Simulation summary

[rev-vdW-DF2] Ru(0001), with a quarter layer of O in hcp hollows (2×2), band of the symmetric N-C stretch of CH3 bonded to N (4 modes per cell) at the reacting site after the step Hf(NMe2)4 → Hf(NMe2)3* + NMe2*, 1.0 nm² cell (remark: such values missed their lab check in r2SCAN+rVV10; the product may have lower forms): harmonic vibrational frequency (intensity-weighted average) = 948 cm-1
[DFT (r2SCAN)] amorphous In-Ga oxide (In:Ga = 2:1), In atom (bonded to 6 O; 3.30 Å from the defect) at interstitial H (charge -1; as a hydroxyl; nearest metals Ga at 2.5 Å, In at 2.5 Å, In at 2.9 Å, In at 2.9 Å and Ga at 2.9 Å) (remark: not checked against measurements; a learned potential made the glass; metals trap two of the electrons, and in HSE06 such forms are almost never as stable as charge +1; includes a lasting rearrangement of the glass; without the cell's charged background, about 0.2 eV higher per unit of positive charge; with the core hole its sign may differ): initial-state In 1s core-level shift (CLS) from the mean In binding energy in the defect-free film = 0.45 eV, initial-state chemical shift of the In 1s XPS binding energy from the same atom's defect-free value = 0.23 eV
[B2GP-PLYP-D3(BJ)//ωB97X-D3(BJ)] gas-phase ion-pair formation e⁻ + Si(NMe2)(OMe) → Si(OMe)⁻ + NMe2⁺ (rearranged) + e⁻ (remark: not checked against measurements): 0 K thermochemical threshold energy = 9.30 eV
[rev-vdW-DF2] elementary step Si2H6* → SiH3SiH2* + H* on the Ir(111) surface precovered by 2.5 Me-amd nm⁻², 1.61 nm² cell, Me-amd: N,N'-dimethylacetamidinate (remark: this method missed its lab check on clean surfaces' barriers; the saddle is mainly another motion than the bond's breaking; further bonds break past the saddle): transition-state level on the energy profile, with the gas-phase reactant as zero = -0.17 eV